First-principles data

BaMg₂In₂ (space group No. 139) by HSE12s => softest optical mode frequency at q = 0 (negative if unstable) 68.28 cm-1
rhombohedral S (space group R-3), at 2 GPa by HSE06+D3 => theoretical Eg 3.10 eV; vs experiment: S (orthorhombic, Fddd) at ambient pressure: band gap 2.6 eV
Cd₄ZnSSe₄ (space group No. 160) by DFT-r2SCAN (remark: without LO-TO splitting) => ω_max(Γ) 282 cm-1
InB₃As₄ (space group No. 8) by r2SCAN+rVV10 => theoretical Eg 0.00 eV
rock-salt ZrN, +0.8% equibiaxial strain in (110) by PET-MAD-S 1.6 (machine-learned potential) => strain energy Es 2.014 meV/atom, ⟨σ∥⟩ (tension positive) 3.261 GPa
VTaNbC₃ (space group No. 44) by DFT-PBEsol => theoretical Eg 0.00 eV
SrNi₂In₂ (space group No. 139) by HSEsol => softest optical mode frequency at q = 0 (negative if unstable) 95.66 cm-1
Sc₂NiSb (space group No. 38), with the lattice vectors of Sc₂NiAs by DFT-r2SCAN => average nearest-neighbor distance 2.562 Å, Sb-site bond length averaged over the 9 nearest neighbours 2.746 Å